Simulation summary

| crystal | system | theory | remark | total moment μ$_{tot}$ per dopant [μ_B] | local spin moment m_Re [μ_B] | contribution of Re's neighbours to the magnetic moment [μ_B] |
|---|---|---|---|---|---|---|
| In2O3 (Ia-3) with Re on 3.12% of the In sites (9.5×10²⁰ cm⁻³) | periodic array of neutral dopants, site beside 6 O, at the undoped r2SCAN lattice, site symmetry -3, no spin-orbit coupling | DFT (r2SCAN) | not checked against measurements | 3 | 2.37 | 0.16 |